Computed values

Crystal, System, Method, Remark, Fermi contact hyperfine constant of ⁷⁵As [MHz], "b(⁷⁵As) (anisotropic hf term, A∥ = a + 2b) [MHz]"
ZB gallium arsenide, "substitutional silicon on the gallium site complexed with an arsenic-site vacancy (Si_Ga–V_As), charge +1, spin 1/2, about Cs symmetry, nucleus: As with 1 Si at 2.39 Å and 3 Ga at 2.49 Å, 2.39 Å from the atom with the most spin", PBEsol on HSE06 geometries, this charge is never the stable one; the isotropic part lacks core polarization; in a test radical the isotropic part was over 25% off the all-electron value, 44.7, 15.4